Calculated properties

Q: What does B3LYP-D4/C-PCM give for the first intermediate in the aqueous cleavage of the Si-O bond of Si(OSiH3)2Cl-OSiH3 (a cluster model of SiO2) by HF2⁻ (3 further explicit waters, etchant at 1 mol/L, associative path; at this point: adduct)?
A: The Si(central)–O(leaving) bond length is 1.632 Å, the Si–F distance to the incoming group is 1.730 Å and the ∠(new ligand–central atom–leaving group) is 92 deg.

Q: What does B3LYP-D4/C-PCM give for the first intermediate in the aqueous cleavage of the Si-O bond of SiF3-OPO(OH)2 (a cluster model of phosphosilicate glass) by water (helped by H3PO4) (3 further explicit waters, etchant at 1 mol/L, associative path; at this point: adduct)?
A: The Si(central)–O(leaving) bond length is 1.656 Å.

Task: estimate the B3LYP-D4/C-PCM result for the first intermediate in the cleavage of the Si–O bond of the SiO2 cluster model Si(OH)2F-OSiH3 by NH3 in aqueous solution (3 further explicit waters, etchant at 1 mol/L, associative path; at this point: adduct).
Answer: Si(central)–O(leaving) bond length 1.663 Å, Si–N distance to the incoming group 1.959 Å and ∠(new ligand–central atom–leaving group) 88 deg

Task: estimate the B3LYP-D4/C-PCM result for the second transition state of Si-O bond rupture in the wet etching of SiO2 by aqueous OH⁻ (cluster model Si(OH)2F-OSi(OH)3) (4 further explicit waters, etchant at 1 mol/L, associative path; at this point: Si-O breaks).
Answer: Si(central)–O(leaving) bond length 2.294 Å and imaginary frequency magnitude 148 1/cm